{"compound": "AuBiW2O8", "space_group": "No. 2", "method": "MGGAC", "mh* (harmonic average over directions) [mₑ]": 2.778}
{"compound": "Na4AuHCl2", "space_group": "No. 10", "method": "r2SCAN", "mh* (harmonic average over directions) [mₑ]": 0.513}
{"compound": "ScAuS2", "space_group": "No. 156", "method": "r2SCAN", "mh* (harmonic average over directions) [mₑ]": 0.441}
{"compound": "Tl2MnSnS4", "space_group": "No. 121", "method": "r2SCAN", "remark": "doubtful", "mh* (harmonic average over directions) [mₑ]": 0.960}
{"compound": "MgSnPAs", "space_group": "No. 24", "method": "rMS-RPBEl", "mh* (harmonic average over directions) [mₑ]": 0.263}
{"compound": "MgTeO4", "space_group": "No. 82", "method": "HSEsol", "remark": "doubtful", "mh* (harmonic average over directions) [mₑ]": 7.565}
{"compound": "W2SeSTe2", "space_group": "Pm", "method": "GLLB-SC", "mh* (harmonic average over directions) [mₑ]": 0.932}
{"compound": "CaZn2SO6", "space_group": "No. 148", "method": "r2SCAN+D3(BJ)", "remark": "doubtful", "mh* (harmonic average over directions) [mₑ]": 3.325}
{"compound": "RbCdSbBr3Cl3", "space_group": "No. 1", "method": "PBEsol", "remark": "doubtful", "mh* (harmonic average over directions) [mₑ]": 3.730}
{"compound": "AgGeNO", "space_group": "No. 26", "method": "mBEEF", "mh* (harmonic average over directions) [mₑ]": 0.861}
{"compound": "CuAl2PSe2", "space_group": "No. 119", "method": "r2SCAN", "mh* (harmonic average over directions) [mₑ]": 0.548}
{"compound": "Sr3La2O5Te", "space_group": "No. 123", "method": "r2SCAN", "mh* (harmonic average over directions) [mₑ]": 0.828, "median optical transition energy [eV]": 6.328}
{"compound": "Sr2Bi2S5", "space_group": "No. 12", "method": "r2SCAN+D3(BJ)-ATM", "remark": "doubtful", "mh* (harmonic average over directions) [mₑ]": 0.349}
{"compound": "Ga3Al3TeSe2S3", "space_group": "P31m", "method": "rVV10", "mh* (harmonic average over directions) [mₑ]": 0.395, "polycrystalline shear modulus in the Voigt-Reuss-Hill approximation [GPa]": 16.45, "E_Hill [GPa]": 41.89, "maximum zone-centre vibrational frequency of the computational cell [cm-1]": 398.0, "GaAlTeS–GaAlSeS mixing energy (P3m1 endmembers as reference) [meV atom⁻¹]": -1.033, "Poisson's ratio (Voigt–Reuss–Hill average)": 0.274}
{"compound": "Ag2CdGeS2Te2", "space_group": "C2", "method": "SOGGA", "remark": "doubtful: the gap is so narrow that the bands may be inverted", "mh* (harmonic average over directions) [mₑ]": 0.324}
{"compound": "SrAg2Te2", "space_group": "No. 164", "method": "AM05", "mh* (harmonic average over directions) [mₑ]": 0.201}
{"compound": "Ba2TiPdO6", "space_group": "No. 225", "method": "PBEsol", "remark": "doubtful", "mh* (harmonic average over directions) [mₑ]": 2.706}
{"compound": "ScLiSe2", "space_group": "No. 164", "method": "PBEsol", "mh* (harmonic average over directions) [mₑ]": 0.348, "polycrystalline shear modulus in the Voigt-Reuss-Hill approximation [GPa]": 34.33, "E_Hill [GPa]": 83.44, "second-order elastic constant C11 [GPa]": 111.7, "second-order elastic constant C12 [GPa]": 33.91}
{"compound": "NaAg3HfSe4", "space_group": "No. 215", "method": "MS1", "mh* (harmonic average over directions) [mₑ]": 0.640}
{"compound": "Zn2Sn2Sb3P", "space_group": "No. 5", "method": "HSE06", "mh* (harmonic average over directions) [mₑ]": 0.089, "ZnSnP2–ZnSnSb2 mixing energy (I-42d endmembers as reference) [meV atom⁻¹]": 22.87}
{"compound": "CuTaO3", "space_group": "No. 167", "method": "r2SCAN", "mh* (harmonic average over directions) [mₑ]": 2.445}
{"compound": "In4GaP3As2", "space_group": "No. 44", "method": "WC", "remark": "doubtful: the gap is so narrow that the bands may be inverted", "mh* (harmonic average over directions) [mₑ]": 0.057}
{"compound": "Ag2ZnSiS2Se2", "space_group": "No. 42", "method": "r2SCAN", "mh* (harmonic average over directions) [mₑ]": 0.720}
{"compound": "HfZr3S8", "space_group": "Pm", "method": "HSE06+D3(BJ)", "mh* (harmonic average over directions) [mₑ]": 0.652, "polycrystalline shear modulus in the Voigt-Reuss-Hill approximation [GPa]": 26.76, "E_Hill [GPa]": 67.22, "maximum zone-centre vibrational frequency of the computational cell [cm-1]": 370.1, "HfS2–ZrS2 mixing energy (R-3m endmembers as reference) [meV atom⁻¹]": 0.393, "Poisson's ratio (Voigt–Reuss–Hill average)": 0.256}